Within HSE06, CrWCl2F4 (C2/m) (remark: doubtful: it includes the strain energy of another functional's geometry) is found to have a CrWF6–CrWCl6 mixing energy (R-3 endmembers as reference) of -13.03 meV/atom.